[r2SCAN+rVV10] MgCl2 on ZrS2 (antiparallel heterobilayer, AbC AcB → AbC BaC sliding), sites lettered from the bottom, anions in capitals, strained to a common lattice (remark: not checked against measurements): E_b for sliding out of AbC AcB stacking = 14.61 meV per unit cell, ΔE_b/A for sliding out of AbC AcB stacking = 1.264 meV/Å^2, E_b for sliding out of AbC BaC stacking = 7.50 meV per unit cell, max. interlayer shear stress τ_max leaving AbC AcB stacking order = 278 MPa